DFT-PBEsol predicts that orthorhombic Fe$_{5}$Ga$_{3}$ (Cmmm, no. 65) has a N(E) within ~0.2 eV of E$_{F}$ of 1.004 states/eV per atom, a spin polarization P close to the Fermi level of -52.94 %, a maximum spin magnetic moment on a single atom of 2.478 μ_B, a magnetocrystalline anisotropy energy (positive for an easy axis) of 0.002 meV per atom, a MCA energy density (+ easy axis, − easy plane) of 0.035 MJ/m³ and an orbital contribution to the magnetic moment of the most magnetic element of 0.049 μ_B.
DFT-PBEsol predicts that LaPtAlGe (Cmcm) has a N(E) within ~0.2 eV of E$_{F}$ of 0.627 states/eV per atom.
MS-B86bl predicts that tetragonal Mn$_{2}$CuGa (P4/mmm, no. 123) has a N(E) within ~0.2 eV of E$_{F}$ of 0.730 states/eV per atom, an average v$_{F}$ of 3.045 10⁵ m/s, a spin polarization P close to the Fermi level of -55.75 % and a maximum spin magnetic moment on a single atom of 3.018 μ_B.
DFT (LDA) predicts that tetragonal ZrHg$_{2}$Sb (I-4m2, no. 119) has a N(E) within ~0.2 eV of E$_{F}$ of 0.517 states/eV per atom and an average v$_{F}$ of 4.334 10⁵ m/s.